Simulation summary

Q: What does hybrid DFT (HSE06) give for substitutional hafnium on the niobium site in K1 La1 Na1 Nb1 O5 [P4/nmm] (1 out of 4) (remark: doubtful: the cell isn't fully relaxed)?
A: The theoretical widest gap near the Fermi level is 4.982 eV, the theoretical gap between filled and empty levels is 0.000 eV, the net spin moment of the cell is 1 μB and the largest spin moment on one atom is 0.097 μB.

Q: What does sX-LDA give for substitutional chlorine on the selenium site in Cs1 Ga1 Se2 [C2/c] (1 out of 16)?
A: The theoretical widest gap near the Fermi level is 1.320 eV, the theoretical gap between filled and empty levels is 1.026 eV, the net spin moment of the cell is 1 μB and the largest spin moment on one atom is 0.276 μB.